Q: What does DFT (PBEsol) give for orthorhombic InAl3P2SbAs (Amm2) (external pressure of 4.5 GPa) (remark: without LO-TO splitting)?
A: The highest-frequency Γ mode without LO–TO splitting is 427 cm⁻¹.

Q: What does DFT (r2SCAN) give for CaCuPtSi2 (I-4m2) (remark: without LO-TO splitting)?
A: The highest-frequency Γ mode without LO–TO splitting is 401 cm⁻¹.